At the DFT (r2SCAN) level, an ordered alloy with Ca on 1 of 8 Al sites in AlN (P63mc, No. 186) (wurtzite structure, neutral Al7CaN8 cell of symmetry Cm, in shear on (10-10) along [-12-10], other stresses relaxed) (remark: the cell distorts with no load, and only one orientation of that was followed) shows a separation of the aluminum–nitrogen neighbours most extended by the load when sheared to 0% strain of 1.914 Å, a separation of the aluminum–nitrogen neighbours most extended by the load when sheared to 1.4% strain of 1.914 Å, a separation of the aluminum–nitrogen neighbours most extended by the load when sheared to 3.5% strain of 1.915 Å, a separation of the aluminum–nitrogen neighbours most extended by the load when sheared to 7% strain of 1.920 Å, a separation of the aluminum–nitrogen neighbours most extended by the load when sheared to 10.5% strain of 1.929 Å and a separation of the aluminum–nitrogen neighbours most extended by the load when sheared to 14% strain of 1.942 Å.
At the DFT (r2SCAN) level, an ordered alloy with Al on 1 of 2 Ga sites in GaN (P63mc, No. 186) (wurtzite structure, neutral GaAlN2 cell of symmetry P3m1, Al fills whole (0001) planes, in shear on (10-10) along [-12-10], other stresses relaxed) shows a separation of the aluminum–nitrogen neighbours most extended by the load when sheared to 17.5% strain of 1.946 Å, a separation of the aluminum–nitrogen neighbours most extended by the load when sheared to 21% strain of 1.954 Å, a separation of the aluminum–nitrogen neighbours most extended by the load when sheared to 24.5% strain of 1.960 Å, a separation of the aluminum–nitrogen neighbours most extended by the load when sheared to 28% strain of 1.965 Å and a separation of the aluminum–nitrogen neighbours most extended by the load when sheared to 31.5% strain of 1.968 Å.